SrZrAs$_{2}$ [R3m] was studied in r2SCAN+rVV10, where its interband ε2 (3 eV) equals 7.8 and its interband ε2 (5 eV) equals 9.9.

Within r²SCAN, Sr$_{2}$Rh$_{2}$Ga [C2/c] is found to have an interband ε2 (3 eV) of 9.6 and an interband ε2 (5 eV) of 3.9.